DFT results

[PBEsol] Ga2Al3N5 (I-4m2), Pb substituting for Al (site 1 of 2), 1 in 15: total spin moment per cell = 0.926 μ_B, highest spin moment of any atom = 0.143 μ_B
[r2SCAN] RhCo6Ni2Al3 (Fmmm), neutral Rh-on-Co antisite (next to 4 Al, 4 Co, 2 Ni and 2 Rh), 36-atom cell: total spin moment per cell = 33.67 μ_B, highest spin moment of any atom = 1.932 μ_B
[WC] cubic BaZrO3 (Pm-3m, cubic), As_O defect, on 1 of 24 sublattice sites: total spin moment per cell = 1 μ_B, highest spin moment of any atom = 0.308 μ_B
[HSE06] wurtzite GaP (P63mc), Se substituting for Ga, 1 in 24: total spin moment per cell = 1 μ_B, highest spin moment of any atom = 0.219 μ_B
[PBEsol] KTaO3 (C2/m, monoclinic), Ti_Ta defect (5-fold site), 12.5% Ti-doped: total spin moment per cell = 1 μ_B, highest spin moment of any atom = 0.164 μ_B
[r2SCAN+rVV10] K2SnSeTe (P21/m, monoclinic), Bi_Te defect, 25% Bi-doped (remark: doubtful): total spin moment per cell = 0.977 μ_B, highest spin moment of any atom = 0.146 μ_B
[r2SCAN+D3(BJ)-ATM] Ag2CdZn3Ga2S8 (P1, triclinic), Cl_S defect (site 2 of 8), on 1 of 16 sublattice sites: total spin moment per cell = 1 μ_B, highest spin moment of any atom = 0.252 μ_B
[TM] BaB2VO6 (R-3, rhombohedral), Ge_B defect, on 1 of 8 sublattice sites: total spin moment per cell = 5 μ_B, highest spin moment of any atom = 1.480 μ_B
[HSE03] VSn2PtSe8 (P2/m, monoclinic), Bi_Se defect (next to 1 Pt and 2 Sn), on 1 of 16 sublattice sites: total spin moment per cell = 3.507 μ_B, highest spin moment of any atom = 1.917 μ_B
[BLYP] Lu2Si2O7 (C2/m, monoclinic), Cd_Lu defect, on 1 of 6 sublattice sites: total spin moment per cell = 1 μ_B, highest spin moment of any atom = 0.178 μ_B
[PBEsol] In4Al3P7 (R3m, rhombohedral), V_P[0] defect (site 5 of 7), 42-site supercell (remark: doubtful: the moment doesn't fit the electron count, so bands are partly filled on this k-mesh): total spin moment per cell = 0.625 μ_B, highest spin moment of any atom = 0.041 μ_B
[r2SCAN+D3(BJ)] In2Ga2P3As (Fmm2), neutral As interstitial, 32-atom cell: total spin moment per cell = 1 μ_B, highest spin moment of any atom = 0.181 μ_B
[r2SCAN+rVV10] MnBiS2Br (C2/m, monoclinic), In_Mn defect (next to 4 Br and 2 S), on 1 of 6 sublattice sites (remark: not the ground state): total spin moment per cell = 24 μ_B, highest spin moment of any atom = 4.528 μ_B
[AM05+U] UOS (P4/nmm, tetragonal), Br_S defect, on 1 of 8 sublattice sites: total spin moment per cell = 16.51 μ_B, highest spin moment of any atom = 2.099 μ_B
[Hartree-Fock] CuAlS2 (P-4m2, tetragonal), Co_Cu defect, on 1 of 16 sublattice sites: total spin moment per cell = 2 μ_B, highest spin moment of any atom = 1.953 μ_B
[PBE0-1/3] Ca2Ga2O5 (Ima2), Cd substituting for Ga (4-fold site), 25% Cd (remark: doubtful): total spin moment per cell = 1 μ_B